DFT results

At the HSE level, a neutral C vacancy (site 2 of 3) in Ti5TaC5 [P-1] (33-atom cell) (remark: doubtful: the average over energy may be far from the value at the Fermi level itself, and can even change the other way) shows an electronic DOS in a window of about ±0.4 eV centered on the Fermi energy of 0.292 states/eV per atom.
At the HSE level, the V_O⁰ defect (site 3 of 4) in BaPbZr₂O₆ [Cm] (30-atom supercell) shows a calculated widest DOS gap near the Fermi level E_F of 2.237 eV and a calculated HOMO-LUMO energy gap ΔE_HL of 2.212 eV.
At the r2SCAN+D3(BJ) level, the (100) surface plane of MgCd₂O₃ [Cmc2₁] (d_slab = 15.8 Å) shows an electron affinity of 4.60 eV.
According to r2SCAN+SOC, TaPt2Si3 [Pmc21] (remark: doubtful: it includes the strain energy of another functional's geometry) has a formation energy per atom of -0.61 eV atom⁻¹.
According to r²SCAN, the (100) surface plane of VGe₂ [I4/mmm] (d_slab = 4.9 Å) has an electronic DOS in a window of about ±0.2 eV centered on the Fermi energy of 0.778 states/eV per atom.
According to r²SCAN, the (101̄1) surface plane of Au₄Zn [R3̄m] (d_slab = 10.0 Å) has an E_vac − E_F of 4.80 eV.
According to GGA-PBEsol, a neutral Rh vacancy in Y3Rh2AuIn3 [P31m] (27-atom cell) has an electronic DOS in a window of about ±0.4 eV centered on the Fermi energy of 0.644 states/eV per atom.
At the GGA-PBEsol level, La₂IrRh₂Hg [C2/m] shows a formation energy per atom of -0.54 eV atom⁻¹.
At the r²SCAN level, the Hf_Bi defect in SrAgBiSe₃ [P2₁/m] (1/4 substitution) shows a lattice parameter a of 8.381 Å, a unit cell dimension b of 4.280 Å, a c-axis lattice parameter of 9.264 Å, a mean dopant–neighbour distance over the 6 closest atoms of 2.742 Å and a relative change in mean atomic volume of -2.531 %.
According to mBEEF, Pu₂TaRh₉ [P3̄m1] has an electronic DOS in a window of about ±0.4 eV centered on the Fermi energy of 2.680 states/eV per atom.
At the r2SCAN+SOC level, the V_Al⁰ defect (site 1 of 4) in NbMoAg₂Al₄ [Pmm2] (32-atom host supercell, chemical potentials taken from the elemental phases) (remark: doubtful: it includes the strain energy of another functional's geometry) shows a formation energy of 2.76 eV.
According to r²SCAN, the (112̄0) surface plane of SrLaCu₂Sb₂ [P3̄m1] (d_slab = 6.6 Å) has a surface energy of 0.98 J m⁻².